Crystal; Space group; Case; experiment; Theory; Result
ScAsP4; P2_1/m; -; -; DFT-r2SCAN; formation energy -0.51 eV/atom
β-copper monoiodide; P-3m1; no spin; CuI (zincblende, F-43m): band gap = 3.1 eV; r2SCAN+D4; calculated band gap 2.14 eV
Ba2In; Pnma; -; -; DFT-r2SCAN; formation energy -0.43 eV/atom
ScAgTe2; R-3m; temperature: 600, bands: hse06, doping: 19; -; Boltzmann transport at a constant relaxation time (r2SCAN's bands fitted to HSE06's, with spin-orbit coupling); "Seebeck coefficient with 10¹⁹ holes per cm³ at 600 K from the bands alone 218 μV/K; conductivity mass with 10¹⁹ holes per cm³ at 600 K 0.23 mₑ; complexity factor with 10¹⁹ holes per cm³ at 600 K 1.2; peak power factor with holes at 600 K for 10 fs 7.0 μW/(cm K²); peak power factor with holes at 600 K for 10 fs along the best axis 19.6 μW/(cm K²); ratio of the best axis's peak power factor with holes at 600 K to the worst axis's at that doping 1.6"
ReMgSc2; P4/mmm; -; -; DFT-r2SCAN; net magnetic moment 0.00 μB/atom
rhenium selenide sulfide; P-1; -; -; r2SCAN+rVV10; volume 19.7 Å³/atom
AuCs2P; Cmcm; -; -; r2SCAN+rVV10; net magnetic moment 0.00 μB/atom
AlLi2Ge; F-43m; -; -; DFT-r2SCAN; formation energy -0.12 eV/atom